{"formula": "the gas-phase dissociative electron attachment e⁻ + PO2Br → PO2 + Br⁻", "xc": "B2GP-PLYP-D3(BJ)//ωB97X-D3(BJ)", "remark": "not checked against measurements", "minimum energy thermochemically required for the reaction at 0 K [eV]": -0.49}
{"formula": "amorphous form of In₂O₃", "case": "O atom (bonded to 4 In at 2.15 to 2.27 Å), defect-free, quenched sample 3", "xc": "r2SCAN with semicore states", "remark": "such values missed their lab check; a learned potential made the glass", "oxygen-17 quadrupolar coupling C_Q [MHz]": -1.70}
{"formula": "Ru monovacancy in a-Ru₅₀Ti₅₀", "case": "mean over sites", "xc": "PBEsol on r2SCAN geometries", "remark": "not checked against measurements; a learned potential made the glass; sites were chosen for an easy hop of the host's atom", "energy barrier for a neighboring Ru atom to hop into the vacancy [eV]": 0.69}
{"formula": "NiSi", "sg": "Pnma", "case": "MnP-type structure, axes b < a < c, in tension along [110], other stresses relaxed", "xc": "DFT (r2SCAN)", "minimum eigenvalue of the acoustic tensor at 12.5% tensile strain [GPa]": -1.0}
{"formula": "a-In–Ga–Zn–O with cation ratio In:Ga:Zn = 4:2:3", "case": "O atom (bonded to 2 In and 2 Zn; 3.01 Å from the defect) at an O vacancy (charge 0; the missing O was bonded to 2 In and 1 Ga; nearest metals Ga at 1.6 Å, In at 1.8 Å, In at 1.9 Å, In at 3.1 Å and Ga at 3.3 Å)", "xc": "DFT (r2SCAN)", "remark": "such values missed their lab check; a learned potential made the glass", "oxygen-17 quadrupolar coupling C_Q [MHz]": -3.29, "EFG asymmetry parameter η": 0.39}
{"formula": "Mo₃Al", "sg": "Pm3̄n, cubic", "case": "point defect Alᵢ", "xc": "RPBE + defect scattering theory", "remark": "not checked against measurements; a host atom left its site as it relaxed; another form may be the real one", "specific residual resistivity (dilute limit) [μΩ cm per at.%]": 52.2}
{"formula": "bare Si(100) p(2×2) surface with tilted dimers", "case": "O atom (in OH; bonded to H, and to Si of the surface; one of 2 alike) of reacted H2O2 (split into 2 × OH (on Si)), coverage 0.85 per nm²", "xc": "r2SCAN on r2SCAN+rVV10 geometries", "remark": "other products may be lower", "ground-state Bader charge of O [e]": -1.44, "net Bader charge of the core-ionized oxygen atom, core-hole charge included [e]": -0.85, "screening electrons gained by the adsorbate with the core hole (Bader count, which overstates charge transfer)": 0.22, "highest minus lowest initial-state O 1s core-level shift (CLS) among like atoms [eV]": 0.10}
{"formula": "Al-site vacancy at the Al/Cu-terminated (001) facet of CuAl (C2/m)", "case": "ideal cut, lowest-energy termination, cell with β = 125°", "xc": "RPBE + transition-state theory with r2SCAN vibrations", "remark": "the same calculation in r2SCAN missed its lab check on pure metals' adatoms; its lowest form is Cu vacancy plus Cu on Al's site; a lower path may exist; an unusually large prefactor, for which the harmonic approximation is untested", "log₁₀(D⊥ / cm² s⁻¹) of the defect at 300 °C, perpendicular to [01̄0]": -11.1, "log₁₀ δD (surface mass transport, cm³/s, 100 °C, across [01̄0], stoichiometric)": -34.6, "log₁₀ δD (surface mass transport, cm³/s, 300 °C, across [01̄0], stoichiometric)": -24.7, "log₁₀ δD (surface mass transport, cm³/s, 400 °C, across [01̄0], stoichiometric)": -22.0}
{"formula": "B-site Zn substitutional in a freestanding hexagonal BN sheet", "xc": "r2SCAN+rVV10", "remark": "such values missed their lab check", "(0/+1) donor level above the valence band [eV]": -0.43, "ε(+1/0) − E_vac [eV]": -6.47, "(-1/0) acceptor level above the valence band [eV]": 1.56, "ε(0/-1) − E_vac [eV]": -4.48}
{"formula": "adsorbed cyclo-CH(O)CHCHCHCH on the (321) surface of molybdenum", "xc": "optB88-vdW//rev-vdW-DF2", "remark": "the same calculation in rev-vdW-DF2 missed its lab check", "formation energy relative to H₂O(g), CH₄(g) and H₂(g) [eV]": 3.21}
{"formula": "Pb₂ZrTiO₆", "sg": "R3m, rhombohedral", "case": "point defect As_Zr, with the pure elements as reservoirs", "xc": "rev-vdW-DF2 with HSE06 band edges", "remark": "not checked against measurements", "energy of defect formation with the Fermi level at the gap centre [eV]": 7.10, "favored charge state for the Fermi level at the gap center [e]": 1}
{"formula": "porous organosilica glass (SiCOH) with Me/Si = 2/3 (simulation cell: Si₂₇C₁₈O₄₅H₅₄)", "case": "reaction Si-CH3 + HF → Si-F + CH4 of one molecule with one Si-CH3 bond, lowest found in a search over such bonds", "xc": "r2SCAN+rVV10", "remark": "barely checked against measurements; the glass is a bond-switching model; probably about 0.2 eV too low, to judge by coupled cluster on molecules", "energy of the transition state with respect to the separated reactants (free molecule and glass) [eV]": 1.25}
{"formula": "amorphous Ta₂O₅ network", "case": "reaction Ta-O + HF → Ta-F + H-O of one molecule with one Ta-O bond, at one 2.06 Å bond picked for a low transition state, with the attacked Ta bonded to 5 O, and the leaving O to 2 Ta at an angle of 139° to the bond", "xc": "r2SCAN+rVV10", "remark": "this method missed its lab check on reaction energies; a learned potential made the glass; other bonds change too; the search is unsure in glasses with a metal; the attacked bond doesn't fully break", "ΔEr with respect to the isolated gas molecule and the empty glass host (exothermic if < 0) [eV]": -0.91}
{"formula": "TaF₅* + AlCl₃* → AlCl₃F* + TaF₄* step on the (110) surface of Al₃Ta with Al termination", "xc": "harmonic transition-state theory on RPBE//rev-vdW-DF2", "log10(kf/s⁻¹) at 200 °C, per site at unit coverages": 8.9, "log10(kf/s⁻¹) at 300 °C, per site at unit coverages": 9.5, "log10(kf/s⁻¹) at 400 °C, per site at unit coverages": 10.0, "base-10 logarithm of the per-site reverse rate constant in s⁻¹ at 300 °C and unit coverages": 6.9}
{"formula": "an intermediate of the gas-phase ligand exchange Ni(CH2CHCH2)Cp + AlH(CH3)2 → NiHCp + Al(CH2CHCH2)(CH3)2", "case": "singlet, with both the old and the new bonds", "xc": "ωB97X-D3(BJ)", "entropy minus the summed entropies of the isolated reactants, all at 1 bar and 298 K [J/(mol K)]": -186.8, "Ni···Al separation in the additional bonding contact between the reactants [angstrom]": 2.67, "Mayer bond index of the additional Ni–Al bond joining the two reactants": 0.25, "net Hirshfeld charge on the first reactant moiety [e]": 0.10}
{"formula": "pseudomorphic niobium on a single layer of MoS₂", "xc": "DFT (PBEsol)", "remark": "the same calculation in r2SCAN+rVV10 missed its lab check on wetting", "layer 1 addition energy per atom, relative to the equilibrium bulk metal (negative: wets) [eV]": 1.51, "layer-resolved formation energy per atom, ML 2, relative to unstrained bulk metal [eV]": 0.01, "layer-resolved formation energy per atom, ML 3, relative to unstrained bulk metal [eV]": 0.00, "Δγ for the first monolayer, bulk-metal reference [J m⁻²]": 2.83}